Computed values

Fe2 Ir1 Pt1 (Cmmm) | r2SCAN + spin-orbit coupling | orbital magnetic moment of iron with spins along the a axis: 0.074 μ_B | orbital moment of Fe for c-axis magnetisation: 0.074 μ_B
Ba2 Ca1 Ir1 O6 (Fm-3m) | r2SCAN + spin-orbit coupling | orbital moment of Ir for c-axis magnetisation: -0.022 μ_B | orbital moment of O for c-axis magnetisation: 0.011 μ_B | orbital magnetic moment of iridium with spins along the a axis: -0.019 μ_B | orbital magnetic moment of oxygen with spins along the a axis: 0.010 μ_B